Calculated properties

compound; case; functional; remark; result
clean anatase TiO2(101); "C atom (bonded to 3 F and C; one of 2 alike) of intact adsorbed hexafluoroacetylacetone (enol), adsorbed at an areal density of 0.86/nm²"; HSE06 ΔSCF on r2SCAN+rVV10 geometries; "its lab check passed, but had no case like this; at best metastable, as a reacted form is lower"; binding energy Eb of the carbon 1s level with respect to the vacuum level of the surface without adsorbates (calibrated to one measured line) 297.88 eV
α-cristobalite SiO2(101) surface with 2.4 OSi(CH3)3 and 2.4 OH groups per nm²; "C atom (in a molecule with no bond to the surface; bonded to 3 H and N; one of 2 alike) of intact adsorbed 1,3-dimethylimidazol-2-ylidene, adsorbed at an areal density of 0.61/nm²"; r2SCAN ΔSCF on r2SCAN+rVV10 geometries; "its lab check passed, but had no case like this; one of several forms of this termination"; binding energy Eb of the carbon 1s level with respect to the vacuum level of the surface without adsorbates (calibrated to one measured line) 291.19 eV
TiN(111), with a full layer of O in the places of the next N, and H on one O in three; "C atom (in C12H35HfN4; bonded to 3 H and C; one of 4 alike) of reacted Hf(NEtMe)4 (turned into C12H35HfN4 (with H3 from the slab, on O)), coverage 0.62 per nm²"; r2SCAN ΔSCF on r2SCAN+rVV10 geometries; "its lab check passed, but had no case like this; an idealized termination; other products may be lower; the hole is probably overscreened in this small cell"; C 1s core-level binding energy (CLBE, Fermi-level reference, aligned to one measured peak) 286.46 eV
hydroxylated α-Al2O3(1-102), with 4.1 terminal OH and 4.1 bridging OH per nm²; "C atom (in C2H5S; bonded to 2 H, C and S) of reacted EtSH (split into C2H5S (on Al) and H (on O)), coverage 0.82 per nm²"; PBEsol ΔSCF on r2SCAN+rVV10 geometries; "its lab check passed, but had no case like this; other products may be lower"; binding energy Eb of the carbon 1s level with respect to the vacuum level of the surface without adsorbates (calibrated to one measured line) 289.98 eV
clean β-Si3N4(0001) surface; "C atom (in C6H17N2Si; bonded to 2 H and Si, and to Si of the surface) of reacted SiMe2(NMe2)2 (split into C6H17N2Si (on N and Si) and H (on N)), adsorbed at an areal density of 0.67/nm²"; HSE06 ΔSCF on r2SCAN+rVV10 geometries; "its lab check passed, but had no case like this; the surface is metastable, as it has a lower form; other products may be lower"; binding energy Eb of the carbon 1s level with respect to the vacuum level of the surface without adsorbates (calibrated to one measured line) 289.34 eV
bare m-ZrO2(001) surface; "C atom (in C5H7O2; bonded to O and 2 C; one of 2 alike) of reacted acetylacetone (enol) (split into C5H7O2 (on Zr) and H (on O)), adsorbed at an areal density of 0.93/nm²"; HSE06 ΔSCF on r2SCAN+rVV10 geometries; "its lab check passed, but had no case like this; the surface is metastable, as it has a lower form; other products may be lower; less sure, as electrons probably drifted into a level that the hole pulls down"; binding energy Eb of the carbon 1s level with respect to the vacuum level of the surface without adsorbates (calibrated to one measured line) 293.20 eV
Ru(0001), with a full layer of H in fcc hollows; "C atom (in a molecule with no bond to the surface; bonded to H and 2 C; one of 4 alike) of intact adsorbed benzotriazole, coverage 0.99 per nm²"; r2SCAN ΔSCF on r2SCAN+rVV10 geometries; "its lab check passed, but had no case like this; a charge-transfer final state, so the main line may lie higher"; C 1s core-level binding energy (CLBE, Fermi-level reference, aligned to one measured peak) 284.21 eV
pristine Cu2O(111); "C atom (bonded to 3 F and C; one of 2 alike) of intact adsorbed hexafluoroacetylacetone (enol), adsorbed at an areal density of 0.81/nm²"; r2SCAN ΔSCF on r2SCAN+rVV10 geometries; "its lab check passed, but had no case like this; another termination may be more stable; the surface is metastable, as it has a lower form; includes a rearrangement of the slab; at best metastable, as a reacted form is lower; less sure, as electrons probably drifted into a level that the hole pulls down"; binding energy Eb of the carbon 1s level with respect to the vacuum level of the surface without adsorbates (calibrated to one measured line) 296.83 eV
bare m-HfO2(001) surface; "C atom (in C3H10NSi; bonded to 3 H and Si; one of 3 alike) of reacted SiMe3(NHSiMe3) (split into C3H10NSi (on Hf) and C3H9Si (on O)), adsorbed at an areal density of 0.95/nm²"; HSE06 ΔSCF on r2SCAN+rVV10 geometries; "its lab check passed, but had no case like this; the surface is metastable, as it has a lower form; other products may be lower"; binding energy Eb of the carbon 1s level with respect to the vacuum level of the surface without adsorbates (calibrated to one measured line) 289.10 eV
pristine AlN(10-10); "C atom (in C12H10Co2O6; bonded to O, C and 2 Co) of reacted dicobalt hexacarbonyl tert-butylacetylene (rearranged), adsorbed at an areal density of 0.59/nm²"; r2SCAN ΔSCF on r2SCAN+rVV10 geometries; "its lab check passed, but had no case like this; other products may be lower; less sure, as electrons probably drifted into a level that the hole pulls down"; binding energy Eb of the carbon 1s level with respect to the vacuum level of the surface without adsorbates (calibrated to one measured line) 291.11 eV
clean c-TaN(100) with a distorted structure; C atom (bonded to 2 O and C, and to Ta of the surface) of intact adsorbed CF3COOH, adsorbed at an areal density of 0.65/nm²; r2SCAN ΔSCF on r2SCAN+rVV10 geometries; "its lab check passed, but had no case like this; the thin slab distorts; the surface is metastable, as it has a lower form; the slab is probably too thin, so it may be 0.4 eV off"; C 1s core-level binding energy (CLBE, Fermi-level reference, aligned to one measured peak) 286.91 eV
bare Pt(111); "C atom (in C3NiO3; bonded to O and Ni, and to Pt of the surface; one of 2 alike) of the adsorbed product of the step Ni(CO)4 → Ni(CO)3* + CO*, coverage 0.94 per nm²"; PBEsol ΔSCF on r2SCAN+rVV10 geometries; "its lab check passed, but had no case like this; the program warned about the relaxation's electronic state; the product may have lower forms"; C 1s core-level binding energy (CLBE, Fermi-level reference, aligned to one measured peak) 286.02 eV
clean wz-ZnO(10-10) surface; C atom (bonded to 3 H and C) of intact adsorbed EtOH, adsorbed at an areal density of 0.75/nm²; r2SCAN ΔSCF on r2SCAN+rVV10 geometries; -; binding energy Eb of the carbon 1s level with respect to the vacuum level of the surface without adsorbates (calibrated to one measured line) 290.24 eV
bare W(110); C atom (bonded to 3 C, and to W of the surface) of intact adsorbed benzaldehyde, coverage 0.88 per nm²; RPBE ΔSCF on r2SCAN+rVV10 geometries; its lab check passed, but had no case like this; C 1s core-level binding energy (CLBE, Fermi-level reference, aligned to one measured peak) 284.54 eV
a-Si2N2O carrying 1.7 NH2, 3.4 OH and 3.4 NH groups per square nanometre; C atom (bonded to H and 2 C) of intact adsorbed hexafluoroacetylacetone (enol), adsorbed at an areal density of 0.85/nm²; r2SCAN ΔSCF on r2SCAN+rVV10 geometries; "its lab check passed, but had no case like this; one small patch, and a learned potential made the glass; the surface is metastable, as it has a lower form; at best metastable, as a reacted form is lower"; binding energy Eb of the carbon 1s level with respect to the vacuum level of the surface without adsorbates (calibrated to one measured line) 289.66 eV
GaN(0001) with 0.75 ML OH and 0.25 ML H2O together capping every top Ga atom; "C atom (in C2H5Zn; bonded to 3 H and C) of the adsorbed product of the step O-H* + ZnEt2 → O-ZnEt* + C2H6, adsorbed at an areal density of 0.95/nm²"; PBEsol ΔSCF on r2SCAN+rVV10 geometries; "its lab check passed, but had no case like this; the slab has an unscreened polarization field; the surface is metastable, as it has a lower form; the slab's own field lowers the top's lines by roughly 0.2 eV against the substrate's; the product may have lower forms"; binding energy Eb of the carbon 1s level with respect to the vacuum level of the surface without adsorbates (calibrated to one measured line) 289.10 eV
bare Si(111), with adatoms and rest atoms (2×2); C atom (bonded to H and 2 C) of intact adsorbed acetylacetone (enol), coverage 0.65 per nm²; PBEsol ΔSCF on r2SCAN+rVV10 geometries; "the real surface's full reconstruction is left out; at best metastable, as a reacted form is lower"; binding energy Eb of the carbon 1s level with respect to the vacuum level of the surface without adsorbates (calibrated to one measured line) 289.00 eV
a-InGaZnO4 with OH coverage of 6.9 nm⁻²; "C atom (bonded to 3 H and Pt; one of 3 alike) of intact adsorbed Pt(MeCp)Me3, adsorbed at an areal density of 0.86/nm²"; HSE06 ΔSCF on r2SCAN+rVV10 geometries; "its lab check passed, but had no case like this; one small patch, and a learned potential made the glass; the surface is metastable, as it has a lower form; partly dissociated, with a bond stretched by over 18%; a bond of the surface opens"; binding energy Eb of the carbon 1s level with respect to the vacuum level of the surface without adsorbates (calibrated to one measured line) 288.93 eV
NiSi(010) (clean surface, Pnma indexing, b = shortest axis); "C atom (bonded to H, 2 C and Co; one of 5 alike) of intact adsorbed CoCp2, adsorbed at an areal density of 0.89/nm²"; r2SCAN ΔSCF on r2SCAN+rVV10 geometries; "its lab check passed, but had no case like this; the thin slab distorts; the surface is metastable, as it has a lower form; partly dissociated, with a bond stretched by over 18%; a bond of the surface opens"; C 1s core-level binding energy (CLBE, Fermi-level reference, aligned to one measured peak) 284.65 eV
bare Cu(111) surface; "C atom (bonded to 3 H and N; one of 2 alike) of intact adsorbed SiH3(NMe2), adsorbed at an areal density of 1.14/nm²"; PBEsol ΔSCF on r2SCAN+rVV10 geometries; its lab check passed, but had no case like this; C 1s core-level binding energy (CLBE, Fermi-level reference, aligned to one measured peak) 285.60 eV
a-Ta2O5 with OH coverage of 4.7 nm⁻²; "C atom (in C4H10AlO; bonded to 3 H and C; one of 2 alike) of the adsorbed product of the step O-H* + AlMe2(OiPr) → O-AlMe(OiPr)* + CH4, adsorbed at an areal density of 0.79/nm²"; PBEsol ΔSCF on r2SCAN+rVV10 geometries; "its lab check passed, but had no case like this; one small patch, and a learned potential made the glass; the surface is metastable, as it has a lower form; the product may have lower forms"; binding energy Eb of the carbon 1s level with respect to the vacuum level of the surface without adsorbates (calibrated to one measured line) 289.33 eV
hydroxylated MgO(111), with 13.1 bridging OH per nm²; C atom (bonded to 2 F, and to O of the surface) of intact adsorbed CF2, coverage 1.09 per nm²; r2SCAN ΔSCF on r2SCAN+rVV10 geometries; "its lab check passed, but had no case like this; at best metastable, as a reacted form is lower"; binding energy Eb of the carbon 1s level with respect to the vacuum level of the surface without adsorbates (calibrated to one measured line) 291.51 eV